Simulation summary

## cubic TaNi3S4 [P-43m]
r2SCAN results
net spin moment: 0.38 Bohr magnetons per atom

## orthorhombic FeCr2SeS3 [Imm2]
r2SCAN results
net spin moment: 0.29 Bohr magnetons per atom

## Ti3TlC [Pm-3m]
r2SCAN results
net spin moment: 0.00 Bohr magnetons per atom

## tetragonal Cs2RbMn2Cl7 [I4/mmm]
r2SCAN+U+rVV10 results
net spin moment: 0.00 Bohr magnetons per atom

## CrNi3Ir [P21/m]
r2SCAN results
net spin moment: 0.00 Bohr magnetons per atom

## trigonal KBaVF6 [P3m1]
r2SCAN+U results
net spin moment: 0.22 Bohr magnetons per atom

## rhombohedral Tl2HgNpBr6 [R3]
r2SCAN+U results
net spin moment: 0.30 Bohr magnetons per atom

## tetragonal NbMn2Pt9 [P4/mmm]
r2SCAN results
net spin moment: 0.82 Bohr magnetons per atom